Calculated properties

When the (001) surface of Rh2MoO6 (P42/mnm) (18.0 Å film) is calculated with DFT (r2SCAN), the surface energy is 1.60 J/m2. When Co substituting for Cu in AgCuAl6 (Fm-3m) (1 in 4) is calculated with hybrid DFT (HSE06), the substitution energy is 0.38 eV. When Lu3NiAl3Ge2 (P-62m, #189) is calculated with v2-sregTM, the density of states within about 0.4 eV of the Fermi level is 0.421 states/eV per atom. When a Bi substitutional on Al in antiperovskite AlCTi3 (1-in-8 replacement) is calculated with DFT (r2SCAN), the substitution energy is 1.08 eV. When MgCd2Se3 (Cm, #8) is calculated with DFT (r2SCAN), the lattice constant a is 22.30 Å, the lattice constant b is 4.297 Å and the lattice constant c is 7.429 Å. When a (10-10)-oriented slab of Y3NiIn5 (ca. 13 Å thick, in the ordered crystal's own setting, outermost In sites occupied by Ga) is calculated with HISS, the work function is 3.66 eV. We ran HSEsol on NiCu4Al2 (Cm, #8) and found that its density of states within about 0.2 eV of the Fermi level is 0.245 states/eV per atom. When MgO (Fm-3m) is calculated with DFT (r2SCAN), the median energy of the optical transitions is 12.49 eV. We ran hybrid DFT (HSE06) on Fe replacing Hf (Fe(Hf)) in hafnia (P42/nmc, #137) (25% Fe-doped) and found that its lattice constant a is 3.555 Å, its lattice constant c is 5.206 Å, its mean distance from the doped site to its 4 nearest neighbours is 1.797 Å and its change in volume per atom is -0.781 %. When neutral interstitial H (H(i)) in cubic perovskite potassium copper trifluoride (supercell size: 40 atoms) is calculated with DFT (r2SCAN), the density of states within about 0.4 eV of the Fermi level is 0.351 states/eV per atom. We ran DFT (r2SCAN) on B1 lutetium monoselenide and found that its density of states within about 0.4 eV of the Fermi level is 0.425 states/eV per atom. When Mg replacing Zn (Mg(Zn)) in zinc silicon nitride (I-42d, #122) (1/10 substitution) is calculated with DD-r2SCANH, the theoretical widest gap near the Fermi level is 5.318 eV and the theoretical gap between filled and empty levels is 5.318 eV. We ran DFT (r2SCAN) on Sr2SO5 (C2, #5) and found that its density is 3.849 g/cm³, its mean distance to the nearest neighbour is 1.790 Å, its lattice constant a is 6.396 Å, its lattice constant b is 6.392 Å, its lattice constant c is 6.065 Å and its β of the conventional cell is 90.58 °. We ran HSE12 on a (100)-oriented surface of InAl4PSb4 (I-4, #82) (19.2 Å thin film) and found that its theoretical band gap is 1.33 eV. We ran MS2 on a neutral F-site vacancy (V(F)) in LiF2H (R-3m, #166) (supercell size: 32 atoms) and found that its net spin moment of the cell is 1 μB and its largest spin moment on one atom is 0.220 μB. We ran DFT (r2SCAN) on a neutral La-on-Ca antisite defect (La(Ca)) in CaLa2SbN (P4/mmm, #123) (supercell size: 40 atoms) and found that its density of states within about 0.4 eV of the Fermi level is 0.616 states/eV per atom. When a (101) film of Pd4Si (about 9 Å thick, with Ag for the outermost Pd) is calculated with hybrid DFT (HSE06), the work function is 4.33 eV. We ran HSE06+D3(BJ) on a neutral H-site vacancy (V(H)) (site 2 of 3) in LiYB4H16 (P-42m, #111) (44-atom cell, μi = μi(pure element)) (remark: doubtful: it includes the strain energy of another functional's geometry) and found that its formation energy is 1.94 eV. When Pb8S7Se (Cmmm, #65) is calculated with hybrid DFT (HSE06), the lattice constant a is 8.479 Å, the lattice constant b is 23.98 Å and the lattice constant c is 4.238 Å. When a neutral Co-site vacancy (V(Co)) in HfCoIn5 (P4/mmm, #123) (supercell size: 28 atoms) is calculated with hybrid DFT (HSE06), the density of states within about 0.4 eV of the Fermi level is 0.368 states/eV per atom. When InBi3S2SeTe3 (Imm2) is calculated with MACE-MPA-0 (machine-learned potential) (remark: doubtful: the cell and its end members may not have kept one structure), the energy of mixing from In4S2SeTe3 and Bi4S2SeTe3 in the Imm2 structure is 8.524 meV/atom. When a nanosheet of Pt2SSe3 (Cm, #8) (1 layer thick) is calculated with HSEsol, the theoretical smallest direct gap is 2.013 eV. We ran r2SCAN+D3(BJ) on a neutral Lu-site vacancy (V(Lu)) in scheelite lutetium orthophosphate (24-atom cell, μi = μi(pure element)) (remark: doubtful: it includes the strain energy of another functional's geometry) and found that its formation energy is 15.75 eV. We ran rVV10 on MgMn2Cl6 (C2/m, #12) (remark: not the ground state) and found that its shear modulus (Hill average) is 12.30 GPa, its Young's modulus (Hill average) is 31.80 GPa, its largest spin moment on one atom is 4.489 μB and its Poisson's ratio (Hill average) is 0.293.